DFT results

When BaAl2P2 (P21/c) is calculated with r2SCAN shifted to the HSE06 gap, the index of refraction at 589 nm approximately perpendicular to the bc-plane is 3.57, the principal refractive index at 589 nm (axis inclined 6° to c) is 3.83 and the nb(589 nm) is 3.93.
We ran r2SCAN shifted to the HSE06 gap on LiYGe2O6 (C2/c) and found that its index of refraction for 589 nm light polarized perpendicular to the bc-plane is 1.74, its nb(589 nm) is 1.76 and its refractive index nc at 589 nm is 1.76.
We ran r2SCAN+rVV10 shifted to the HSE06 gap on CsInSnBr6 (P312) and found that its ordinary refractive index at 589 nm is 1.97 and its refractive index nc at 589 nm is 1.92.
We ran r2SCAN+rVV10 shifted to the HSE06 gap on CsSnI2Br perovskite (P4/mmm) and found that its ordinary refractive index at 589 nm is 2.79 and its refractive index nc at 589 nm is 2.74.
When C6H6FeN3O2S (P-1) is calculated with r2SCAN+rVV10 shifted to the HSE06 gap, the refractive index n at 7° from [010] (λ = 589 nm) is 1.90, the principal refractive index at 589 nm (axis inclined 36° to c) is 2.62 and the index of refraction at 589 nm along a principal axis tilted 38° from a is 2.69.
When Sr5Au2O8 (I4/mmm) is calculated with r2SCAN shifted to the HSE06 gap, the ordinary refractive index at 589 nm is 2.21 and the refractive index nc at 589 nm is 1.96.
We ran r2SCAN shifted to the HSE06 gap on BiOSe (I4/mmm) and found that its ordinary refractive index at 589 nm is 3.15 and its refractive index nc at 589 nm is 3.54.
When C10H9ClN4OS (P-1) is calculated with r2SCAN+rVV10 shifted to the HSE06 gap, the principal refractive index at 589 nm approximately along b* is 1.78, the principal refractive index at 589 nm (axis inclined 24° to c) is 1.85 and the index of refraction at 589 nm along a principal axis tilted 28° from a is 2.16.
When Ba2SnTe3 (P-3m1) is calculated with r2SCAN+rVV10 shifted to the HSE06 gap, the ordinary refractive index at 589 nm is 3.52 and the refractive index nc at 589 nm is 3.30.
We ran r2SCAN shifted to the HSE06 gap on NaBa2Fe2N3 (C2/c) and found that its index of refraction at 589 nm along a principal axis tilted 44° from a is 2.86, its nb(589 nm) is 3.01 and its principal refractive index at 589 nm (axis inclined 44° to c) is 3.98.
We ran r2SCAN+U shifted to the HSE06 gap on CeNdO2Cl2 (P4mm) and found that its ordinary refractive index at 589 nm is 1.96 and its refractive index nc at 589 nm is 1.93.
When AgBiSnTe3 (P21/m) is calculated with r2SCAN shifted to the HSE06 gap+SOC, the nb(589 nm) is 4.01, the index of refraction at 589 nm along a principal axis tilted 5° from a is 3.36 and the n (λ = 589 nm, E nearly ⊥ ab) is 5.04.